SrNi₂Cu₄ (I4/mmm, tetragonal)
functional: r²SCAN
optical absorption per unit volume of a small spherical particle in water between 400 and 700 nm: 18 μm²/μm³
optical absorption per unit volume of a small spherical particle in water between 700 and 1350 nm: 5.2 μm²/μm³

Cr₃SiB₄ (Pmmm, orthorhombic)
functional: r²SCAN
remark: metallic, and in good metals electrons carry most of the heat
K/G: 1.58
longitudinal wave speed cL: 9.45 km s⁻¹
transverse sound velocity: 5.54 km s⁻¹
average acoustic velocity: 6.14 km s⁻¹
Debye temperature: 901 K
minimum phonon thermal conductivity: 2.8 W m⁻¹ K⁻¹

Li₂Mg₂PdCuSn₂ (P-4m2, tetragonal)
functional: r²SCAN
density of states at the Fermi level: 0.20 per eV per atom

Ba2PtSbN (P4/mmm)
functional: r2SCAN+rVV10
spectral extent of optical hyperbolicity: 2.15 eV
average interband dielectric loss factor ε″ over the 800–2500 nm band: 3.8